- LaNi2GeSb [P4/nmm]: r2SCAN+rVV10 minimum Grüneisen parameter of zone-center modes above 50 cm⁻¹ 1.18, Gruneisen parameter of the highest-frequency Gamma-point phonon 2.08, dω/dP of the highest Raman-active mode 4.42 cm⁻¹ per GPa, pressure coefficient dν/dP of the highest optical mode at Γ 4.42 cm⁻¹ per GPa, highest zone-centre vibrational wavenumber excluding the longitudinal-optical (LO) shift 249 cm⁻¹, bulk modulus under hydrostatic pressure 117 GPa
- (133) orthorhombic Li2Ca6Zn surface [Fmmm]: DFT (r2SCAN) surface energy σ 0.53 J m-2